Within RPBE, the hcp Ti(0001) / fcc Al(111) junction (listed from the bottom up, strained by up to 2%, close-packed rows parallel) (remark: the same calculation in r2SCAN missed its lab check; an idealized interface) is found to have a work of adhesion (between the lower Ti and the upper Al) of 3.19 J/m².
CaTiO3 in its perovskite form ((111) film at 0% biaxial strain, space group Pnma, pseudocubic axes a ≤ b ≤ c, single domain at 0 K and fixed strain) was studied in DFT (LDA) (remark: the same calculation in r2SCAN+rVV10 missed its lab check; functionals disagree on whether it's polar; r2SCAN+rVV10 overestimates undoped CaTiO3's permittivity), where its permittivity between fields of ±1 MV/cm (normal to the film) equals 159, its polarization induced by 1 MV/cm (normal to the film) equals 14.00 μC/cm² and its energy density stored at 1 MV/cm (normal to the film) equals 6.24 J/cm³.
Within r2SCAN+rVV10, the reaction MoOF4 → MoOF3* + F* at a full inhibitor layer of acetylacetone (enol) (bound by Hacac → C5H7O2* + ½ H2; 2.7 per nm²) on W(110) (clean surface) (A = 1.48 nm² per cell) (remark: other bonds change too) is found to have a reacting Mo-F distance at the transition state of 2.57 Å, a reacting Mo-W distance at the transition state of 2.66 Å and a reacting F-W distance at the transition state of 2.05 Å.
RuOF4 + CO → RuF4 + CO2 (O transfer, gas phase) was studied in PW6B95-D3(BJ) on a saddle from the learned potential OrbMol-v2 (remark: not checked against measurements; DFT didn't confirm this saddle), where its transition-state electronic energy relative to the separated reactants (singlet path) equals 109.0 kJ/mol and its transition-state electronic energy relative to the separated reactants (quintet path) equals 159.4 kJ/mol.
H3PO4-promoted hydrolytic cleavage of the Si–O bond of SiF3-OSi(NH2)3 (a cluster representing silicon oxynitride) in water (associative attack at 1 molar etchant, with 3 more water molecules included explicitly) was studied in PBE0-D3(BJ)/SMD//B3LYP-D4 (remark: this method missed its lab check; the change with temperature is unreliable), where its log10 of the Eyring rate per bond in s⁻¹ (80 °C, 1 mol/L of etchant) equals 6.9 and its log10 of the Eyring rate per bond in s⁻¹ (160 °C, 1 mol/L of etchant) equals 7.8.
polar orthorhombic Hf0.5Zr0.5O2 (space group 29) with cation-site Al at 6.25% and compensating O vacancies on 1.56% of the O sublattice (σ = 0, single SQS configuration, Hf15Zr15Al2O63) was studied in DFT-r2SCAN (remark: not checked against measurements), where its Hill bulk modulus equals 195 GPa and its Hill shear modulus equals 90 GPa.
Within PBE0-D3(BJ)//ωB97X-D3(BJ), gaseous RhCl(PF3) (name: chloro(trifluorophosphine)rhodium) (remark: not checked against measurements; a ground state's spin is unsure) is found to have a vertical ionization energy of 9.61 eV, an adiabatic ionization energy of 8.70 eV, a vertical electron affinity of 2.56 eV and an adiabatic electron affinity of 2.92 eV.
an O vacancy near the interface of amorphous Al2O3 on amorphous InGa3Zn2O8 (1.3 Å into the amorphous Al2O3 from interface 2, total charge 0, reaction: the O vacancy + H2 → 2 H on its cations) was studied in r2SCAN+rVV10 + transition-state theory with a kT/h prefactor (remark: one path at one site in one model; not checked against measurements), where its log10 of the zero-point-corrected reverse rate per second (at 125 °C) equals -5.7 and its log10 of the zero-point-corrected reverse rate per second (at 400 °C) equals 2.1.
Within ωB97M-V//r2SCAN+rVV10, CHF3 on mono-H-terminated Ge(100)-(2×1), both dimer atoms carrying one H each (molecular adsorbate, areal density 0.78 nm⁻²) (remark: not checked against measurements) is found to have an adsorption energy (negative if bound) of -0.23 eV.
Within DFT-PBEsol, the asymmetric (9 2 -1)/(-4 3 -19) grain boundary with a misorientation of 88° in C11b WSi2 (remark: not checked against measurements) is found to have a grain boundary energy of 2.31 J/m².
Within r2SCAN ΔSCF on r2SCAN+rVV10 geometries, a surface Al atom (bonded to 6 Ni and 3 Al, and to Cl and P of the adsorbate; level with the adsorbate-free surface's top heavy atom) beside reacted PCl3 (split into P (on Al and Ni) and 3 × Cl (on Al and Ni)) on clean NiAl(110) slab (surface concentration Γ = 1.08 nm⁻²) (remark: its lab check passed, but had no case like this; its calibration, in a metal, may not carry over; other products may be lower) is found to have a core-level Al 2p3/2 binding energy (from the Fermi level, calibrated to one measured line) of 73.16 eV.
Within r2SCAN+rVV10, the reaction NH2* + BuCCH → C6H9* + NH3 (BuCCH = 1-hexyne) on NH2/NH-terminated amorphous Si3N4 (4.3 NH2/nm², 4.3 NH/nm²) (A = 1.16 nm² per cell) (remark: one patch of a glass that a learned potential made; the slab has a lower form) is found to have a Bader charge of the reacting Si atom at the transition state of 3.13 e, a Bader charge of the reacting N atom at the transition state of -1.41 e, a Bader charge of the reacting C atom at the transition state of -0.09 e and a Bader charge of the reacting H atom at the transition state of 0.49 e.
A C atom (bonded to 3 H and C) of intact adsorbed Si(nPr)Cl3 on clean TiN(100) slab (surface concentration Γ = 0.86 nm⁻²) was studied in RPBE ΔSCF on r2SCAN+rVV10 geometries (remark: its lab check passed, but had no case like this; at best metastable, as a reacted form is lower; a bond of the surface opens; the hole is probably overscreened in this small cell), where its core-level C 1s binding energy (from the Fermi level, calibrated to one measured line) equals 285.94 eV.
a vacuum-separated HfO2 (100) slab containing 6 cation layers and constructed from the monoclinic structure (space group P21/c) (H2O uptake: 4 per 27 Å² per face) was studied in HSE06 on r2SCAN+rVV10 geometries (remark: this method missed its lab check; some molecules are loosely bound and turn easily; sensitive to the arrangement of H; the k-mesh can miss a band edge), where its ionisation energy (from the bulk band edge, mean of both faces) equals 8.54 eV.
ZnNi3B2 (C2/m) (r2SCAN-optimized geometry with lattice parameters b < c < a) was studied in DFT-PBEsol, where its mean Fermi velocity equals 4.11 ×10⁵ m/s.
gaseous ZnPh (name: phenylzinc) was studied in ωB97X-D3(BJ), where its Zn-C distance (center to ligand) equals 2.001 Å.
hcp ruthenium (P63/mmc) (r2SCAN-optimized geometry) was studied in HSE06 + Boltzmann transport with a constant mean free path (remark: the same calculation in r2SCAN missed its lab check), where its ordinary weak-field Hall coefficient at 295 K (negative if electron-like) (field along a) equals 0.360 ×10⁻¹⁰ m³/C, its ordinary weak-field Hall coefficient at 295 K (negative if electron-like) (field along c) equals 0.040 ×10⁻¹⁰ m³/C and its ordinary weak-field Hall coefficient at 295 K (negative if electron-like) (averaged over directions) equals 0.253 ×10⁻¹⁰ m³/C.
Within optB88-vdW//rev-vdW-DF2, CHCHCHCCHO adsorbed on Ir(111) (remark: the same calculation in rev-vdW-DF2 missed its lab check) is found to have a formation energy (against CH4(g), H2O(g) and H2(g)) of 4.79 eV.
Within DFT-r2SCAN, the 11 O atoms (those within 4 Å of the defect) at an O vacancy (charge +2; the missing O was bonded to 2 In, 1 Ga and 1 Zn; nearest metals Ga at 2.1 Å, In at 2.4 Å, Zn at 2.6 Å, In at 2.8 Å and Zn at 3.2 Å) in amorphous InGaZnO4 (remark: not checked against measurements; a learned potential made the glass; includes a lasting rearrangement of the glass; without the cell's charged background, about 0.2 eV higher per unit of positive charge) is found to have a mean initial-state O 1s binding-energy shift (relative to the same atoms without the defect) of 0.18 eV.
lanthanum nickel borocarbide (I4/mmm) (r2SCAN-optimized geometry) was studied in r2SCAN with spin–orbit coupling, where its ballistic conductance per area (across the (001) plane) equals 0.423 ×10¹⁵ S/m², its ballistic conductance per area (across the (100) plane) equals 0.671 ×10¹⁵ S/m², its ballistic conductance per area (across the (110) plane) equals 0.664 ×10¹⁵ S/m², its ballistic conductance per area (across the (101) plane) equals 0.650 ×10¹⁵ S/m² and its ballistic conductance per area (across the (111) plane) equals 0.655 ×10¹⁵ S/m².
Within HSE06 (partly with r2SCAN force constants) + T-matrix and Boltzmann transport, Co on Mg's site in MgO (Fm-3m) (charge +1, no free-carrier scattering, 1e20 defects/cm³, 300 K, relaxation-time approximation) (remark: the same calculation in r2SCAN missed its lab check on dopants that give free carriers; the defect's scattering is probably a little low) is found to have a phonon frequency (below which 50% of the heat is carried) of 5.9 THz and a phonon mean free path (below which 50% of the heat is carried) of 36 nm.
gaseous RuCl2(CO)3 (name: tricarbonyldichlororuthenium) was studied in ωB97M-V//ωB97X-D3(BJ), where its Ru 4d share of the extra electron's orbital in the relaxed anion equals 46 %, its C 2p share of the extra electron's orbital in the relaxed anion equals 16 %, its C 2s share of the extra electron's orbital in the relaxed anion equals 14 %, its Cl 3p share of the extra electron's orbital in the relaxed anion equals 11 %, its O 2p share of the extra electron's orbital in the relaxed anion equals 7 % and its share of the extra electron's orbital in the relaxed anion that lies outside the free atoms' occupied shells equals 5 %.
gaseous SCl (name: sulfur monochloride) was studied in PBE0-D3(BJ)//ωB97X-D3(BJ) (remark: this method's mean absolute error is over its lab check's limit), where its adiabatic electron affinity equals 2.36 eV.
Within RPBE ΔSCF on r2SCAN+rVV10 geometries, a Mo atom (bonded to 5 Cl, and to 2 Si of the surface) of intact adsorbed MoCl5 on bare NiSi(010), in the setting Pnma, whose b is the shortest axis (coverage 0.89 per nm²) (remark: its lab check passed, but had no case like this; the thin slab distorts; the surface is metastable, as it has a lower form; partly dissociated, with a bond stretched by over 18%; its calibration, in a metal, may not carry over; at best metastable, as a reacted form is lower; about the mean of a spin-split line; less sure for a transition metal in a compound) is found to have a core-level Mo 3d5/2 binding energy (from the Fermi level, calibrated to one measured line) of 228.38 eV.
Within r2SCAN+rVV10, a free-standing (112) film of 6 cation layers cut from anatase (I41/amd) TiO2 (at +2% biaxial strain, bare) (remark: not checked against measurements; the k-mesh can miss a band edge) is found to have an ionisation energy (mean of both faces) of 8.15 eV, an electron affinity (mean of both faces) of 5.45 eV and a computed band gap (counting any surface states) of 2.70 eV.
MoPt2-type Pt2W (relaxed using the r2SCAN functional, a the shortest axis and c the longest) was studied in DFT-PBEsol, where its product ρλ of resistivity and mean free path (constant mean free path, along a) equals 5.03 ×10⁻¹⁶ Ω m², its product ρλ of resistivity and mean free path (constant mean free path, along b) equals 11.4 ×10⁻¹⁶ Ω m², its product ρλ of resistivity and mean free path (constant mean free path, along c) equals 18.6 ×10⁻¹⁶ Ω m² and its product ρλ of resistivity and mean free path (constant mean free path, from the conductivity's mean over directions) equals 8.82 ×10⁻¹⁶ Ω m².
a short-circuited CoSi2(001)/Hf0.5Zr0.5O2(001)/CoSi2(001) capacitor with a ferroelectric Pca2_1 film and Si-terminated electrodes (16 cation planes thick, ordered alloy, fluorite-type CoSi2 strained to fit the film, abrupt single-domain model, polarization counted from cubic fluorite, at the interface that the polarization points toward) was studied in r2SCAN+rVV10 (remark: not checked against measurements; the electrode is strained by up to 5.1%), where its areal density of contacts from the film's Zr to the electrode's Si equals 15.1 per nm², its shortest length of contacts from the film's Zr to the electrode's Si equals 2.82 Å and its mean length of contacts from the film's Zr to the electrode's Si equals 2.93 Å.
the reactant complex of the gas-phase abstraction Ru(chd)(CO)3 + NH2 → Ru(cyclo[CH2CHCHCHCHCH])(CO)3 + NH3 (doublet; chd: 1,3-cyclohexadiene) was studied in ωB97M-V//ωB97X-D3(BJ) (remark: not checked against measurements), where its enthalpy at 298 K relative to the separated reactants equals -3.7 kJ/mol.
Within DFT-r2SCAN, Te-doped GaAs (F-43m, 3.4×10²⁰ cm⁻³, 1.56% of As sites substituted) (ordered doping, neutral -43m-symmetry centers, lattice parameters constrained to those of the undoped r2SCAN crystal) (remark: not checked against measurements) is found to have a mean nearest-neighbor distance of Te of 2.679 Å, a displacement of Te from the lattice site of 0.00 Å and a mean nearest-neighbor distance of the replaced atom in the undoped host of 2.454 Å.
Within RPBE//rev-vdW-DF2, the reaction chain-C6* → CCCCC* + C* on Si-terminated tetragonal MoSi2(112) (chain-C6: a chain of bare carbon atoms) (remark: the surface itself rearranges; only an estimate, as no saddle converged) is found to have an activation barrier from the adsorbed reactant of 1.93 eV.
Within HSE06 (relaxed in HSE06), missing oxygen atom in amorphous In-Ga oxide with an In-to-Ga atomic ratio of 1:1 (E_F at CBM, ½O2 as reference state, 180-atom structure no. 3) (remark: a learned potential made the glass; not checked against measurements; corrected for the glass's own relaxation) is found to have a formation energy at the most stable site (charge +2) of 1.84 eV.
Si3Ge:P (space group P-4m2, 12.5% of Ge sites, [P] = 1.5×10²¹ cm⁻³) (long-range-ordered alloy, regularly spaced neutral dopants, constrained to the pristine r2SCAN cell, no SO coupling) was studied in LAK on r2SCAN geometries (remark: not checked against measurements), where its dopant scattering potential for electrons (rms matrix element times cell volume, between states 1.14 Å⁻¹ apart and 0.20 eV from the band edge) equals 26 eV Å³.